Calculated properties

Crystal	System	Method	Calculated E_gap [eV]
Bi2GaSbTe6	nanosheet, constrained to the Bi2InSbTe6 lattice	DFT (PBE)	0.52